DFT results

the gas-phase oxidative addition IrCp + HI → IrHCpI by ωB97X-D3(BJ) => interatomic distance of the former I–H bond in the product 2.92 Å, Mayer bond index for the cleaved I-H bond in the product 0.02, Ir-I distance in the product (new bond) 2.54 Å, Ir–I Mayer bond order in the product (new bond) 1.00, Ir-H distance in the product (new bond) 1.60 Å, Ir–H Mayer bond order in the product (new bond) 0.93